r2SCAN predicts that Y2PtSe (Cmcm) has an EFG V_zz (Se) of 3.11 ×10²¹ V/m² and an electric field gradient asymmetry η at the selenium nucleus of 0.00. r2SCAN+U gives Li2NiSiO4 (Pc) an average volume of lithium atoms by Bader partitioning of 3.0 Å^3, an average volume of nickel atoms by Bader partitioning of 10.9 Å^3, an average volume of silicon atoms by Bader partitioning of 2.8 Å^3 and an average volume of oxygen atoms by Bader partitioning of 15.4 Å^3.